EuPO4 (europium phosphate) (#14)
functional: LDA
spin moment of Eu: 6.00 μB

rock-salt EuTe (Fm-3m)
functional: PBE
spin moment of Eu: 6.85 μB
experimental value: ordered moment = 6.94 μB (NaCl type, for Eu, extrapolated to 0 K)

EuGa2Se4 (Fddd)
functional: HSE06+D3
spin moment of Eu: 6.93 μB

EuB6 (europium hexaboride) (#221)
functional: PBE
spin moment of Eu: 6.66 μB

rock-salt europium sulfide
functional: r2SCANh
spin moment of Eu: 6.86 μB

EuIn2As2 (#194)
functional: r2SCAN+rVV10
spin moment of Eu: 6.85 μB